Boltzmann equation in PET-MAD, on a structure that the potential relaxed and DFT didn't predicts that LaAl4Ac3O12 [R-3m] (temperature: 300, grain: 20) has a mean lattice thermal conductivity κL at 300 K (BTE, machine learning potential) of 10.71 W m-1 K-1, a highest principal lattice thermal conductivity at 300 K from the Peierls–Boltzmann equation with a machine-learned force field of 11.15 W m-1 K-1, a lattice contribution to the thermal conductivity at 300 K, minimized over direction (Boltzmann equation, ML interatomic potential) of 9.82 W m-1 K-1, a κph anisotropy ratio (max/min, 300 K, MLFF + BTE) of 1.14, an orientation-averaged phonon thermal conductivity at 300 K excluding phonon-isotope scattering (BTE with MLIP force constants) of 10.88 W m-1 K-1 and an average phonon broadening relative to mode frequency at 300 K from the BTE with a machine-learning force field of 1.70 %. Boltzmann equation in PET-MAD, on a structure that the potential relaxed and DFT didn't predicts that Si9As7 [P2/m] (temperature: 300) has a mean lattice thermal conductivity κL at 300 K (BTE, machine learning potential) of 19.06 W m-1 K-1, a highest principal lattice thermal conductivity at 300 K from the Peierls–Boltzmann equation with a machine-learned force field of 40.31 W m-1 K-1, a lattice contribution to the thermal conductivity at 300 K, minimized over direction (Boltzmann equation, ML interatomic potential) of 1.06 W m-1 K-1, a κph anisotropy ratio (max/min, 300 K, MLFF + BTE) of 38.09, an orientation-averaged phonon thermal conductivity at 300 K excluding phonon-isotope scattering (BTE with MLIP force constants) of 19.18 W m-1 K-1 and an average phonon broadening relative to mode frequency at 300 K from the BTE with a machine-learning force field of 0.44 %. Boltzmann equation in PET-MAD, on a structure that the potential relaxed and DFT didn't gives ScAsO4 [I41/amd] (temperature: 300) a mean lattice thermal conductivity κL at 300 K (BTE, machine learning potential) of 10.73 W m-1 K-1, a highest principal lattice thermal conductivity at 300 K from the Peierls–Boltzmann equation with a machine-learned force field of 13.49 W m-1 K-1, a lattice contribution to the thermal conductivity at 300 K, minimized over direction (Boltzmann equation, ML interatomic potential) of 9.35 W m-1 K-1, a κph anisotropy ratio (max/min, 300 K, MLFF + BTE) of 1.44, an orientation-averaged phonon thermal conductivity at 300 K excluding phonon-isotope scattering (BTE with MLIP force constants) of 10.75 W m-1 K-1 and an average phonon broadening relative to mode frequency at 300 K from the BTE with a machine-learning force field of 1.50 %. Experimentally, Sc2O3 (bixbyite, Ia-3) has a thermal conductivity of 17 W/(m K) (298 K). Boltzmann equation in PET-MAD, on a structure that the potential relaxed and DFT didn't predicts that Sc2O3 [R-3c] (temperature: 300) has a mean lattice thermal conductivity κL at 300 K (BTE, machine learning potential) of 15.41 W m-1 K-1, a highest principal lattice thermal conductivity at 300 K from the Peierls–Boltzmann equation with a machine-learned force field of 16.60 W m-1 K-1, a lattice contribution to the thermal conductivity at 300 K, minimized over direction (Boltzmann equation, ML interatomic potential) of 14.82 W m-1 K-1, a κph anisotropy ratio (max/min, 300 K, MLFF + BTE) of 1.12, an orientation-averaged phonon thermal conductivity at 300 K excluding phonon-isotope scattering (BTE with MLIP force constants) of 15.42 W m-1 K-1 and an average phonon broadening relative to mode frequency at 300 K from the BTE with a machine-learning force field of 1.40 %.